DFT results

compound, symmetry, system, method, remark, average outward displacement of the defect's nearest neighbors [angstrom], maximum host-atom displacement Δr_max [angstrom]
SnGaAg4, C2/m, "neutral silver vacancy defect (Vac_Ag) (next to 7 Ag, 1 Ga and 4 Sn), supercell of 24 atoms", r2SCAN, -, -0.056, 0.247
Ta2Hf2C3, R3m, "neutral tantalum on the hafnium site (Ta_Hf) (3-fold site), supercell of 28 atoms", r2SCAN, -, -0.033, 0.036
Zn6S2Se3Te, P-4m2, "neutral zinc vacancy defect (Vac_Zn) (site 2 of 3), supercell of 24 atoms", r2SCAN, "doubtful: the cell, or its vacuum, may be too small for this result", -0.304, 1.082
Ta2NbMoCo12, C2, "neutral Co vacancy (site 1 of 6), 32-atom cell", PBEsol, -, -0.017, 0.093
Ga3AgAu4Sr2, C222, "neutral silver on the gallium site (Ag_Ga) (4-fold site), supercell of 30 atoms", r2SCAN, -, 0.178, 0.215
BaAg2Al2, I4/mmm, "neutral Ag vacancy, 25-atom cell", r2SCAN, -, -0.145, 0.668
AlCuTi2, P3m1, "neutral titanium vacancy defect (Vac_Ti) (site 2 of 4), supercell of 32 atoms", r2SCAN, -, -0.043, 0.836
InGa3P3As, R3m, "neutral P-on-Ga antisite (site 2 of 3), 32-atom cell", r2SCAN, -, -0.037, 0.126
Pd6B, C2/c, "neutral boron vacancy defect (Vac_B), supercell of 42 atoms", r2SCAN, -, -0.074, 0.079
Ge3Si2, I-4m2, "neutral silicon vacancy defect (Vac_Si) (site 2 of 2), supercell of 30 atoms", r2SCAN, -, -0.125, 0.139
Zr4ScSe8, R-3m, "neutral zirconium on the selenium site (Zr_Se) (4-fold site), supercell of 26 atoms", r2SCAN, -, -0.044, 0.210
AuV6Si, Pm-3, "neutral silicon vacancy defect (Va_Si), supercell of 32 atoms", r2SCAN, -, 0.105, 0.131